DFT results

SnHg2Sc (I4/mmm), (112)-oriented surface; r2SCAN+rVV10; work function φ 3.96 eV
AlMoFe2 (Fm-3m), (331)-oriented surface; r2SCAN; work function φ 4.43 eV
Ga3Co2 (P-3m1), (02-21)-oriented surface; r2SCAN; work function φ 4.39 eV
Sn2CdAs2 (I41/amd), (112)-oriented surface; r2SCAN+rVV10; work function φ 4.91 eV
PdCo4 (R-3m), (01-15)-oriented surface; r2SCAN+rVV10; work function φ 5.03 eV
Sc4O (Cmce), (110)-oriented surface; r2SCAN; work function φ 3.36 eV
InBiO2 (P63/mmc), (21-30)-oriented surface; r2SCAN+rVV10; work function φ 3.82 eV
BiCdLi (Pnma), (201)-oriented surface; r2SCAN+D4; work function φ 3.73 eV
Sn2Ti6O (I4/mmm), (112)-oriented surface; r2SCAN; work function φ 3.51 eV
Mn2RhPt (I4/mmm), (100) surface; r2SCAN; work function φ 4.55 eV
La2BiS (P63/mmc), (10-11) surface; r2SCAN; work function φ 3.60 eV
FeRe2B (P63/mmc), (10-12)-oriented surface; r2SCAN; work function φ 4.73 eV
Pt3AlO2 (P-3m1), (01-12) surface; r2SCAN; work function φ 5.29 eV
HfTi2Cr3Ge3 (Pnma), (010) surface; r2SCAN; work function φ 4.10 eV
Ga6PdFe5 (Immm), (112)-oriented surface; r2SCAN; work function φ 4.39 eV
Fe5Al4 (I4/mmm), (110) surface; r2SCAN; work function φ 4.64 eV
NiMnTi2Si2 (P21/m), (112)-oriented surface; r2SCAN+rVV10; work function φ 4.61 eV
SnGe (Pnnm), (120)-oriented surface; r2SCAN; work function φ 4.56 eV
CoCrThYSi4 (Pmmn), (112)-oriented surface; r2SCAN; work function φ 4.16 eV
TaPtNiTe2 (Pnma), (001)-oriented surface, non-spin-polarized; r2SCAN+rVV10; work function φ 4.40 eV
MnP-type FeAs, (210)-oriented surface; r2SCAN; work function φ 4.67 eV
tetragonal V5Si3, (411)-oriented surface; r2SCAN; work function φ 4.28 eV
Tc2SBr2Cl4 (C2/m), (203)-oriented surface; r2SCAN+rVV10; work function φ 6.46 eV
Zr2PbO2 (I4/mmm), (105)-oriented surface; r2SCAN; work function φ 4.11 eV
Zr5CSb3 (P63/mcm), (21-30)-oriented surface; r2SCAN; work function φ 4.12 eV
AlBeRh2 (P4/mmm), (102)-oriented surface; r2SCAN; work function φ 4.81 eV
MnPt2 (P4/mmm), (103) surface; r2SCAN; work function φ 5.09 eV
FeLi2N2 (Ibam), (110)-oriented surface; PBEsol; work function φ 2.70 eV
GaCuMn2 (P4/mmm), (103)-oriented surface; r2SCAN; work function φ 4.29 eV
Fe2Co4AlGe (R-3m), (01-18) surface; r2SCAN; work function φ 4.71 eV
Cr3N2 (I4/mmm), (110)-oriented surface; r2SCAN+rVV10; work function φ 3.72 eV
Ti2ZrO2 (Cmmm), (130)-oriented surface; r2SCAN; work function φ 3.95 eV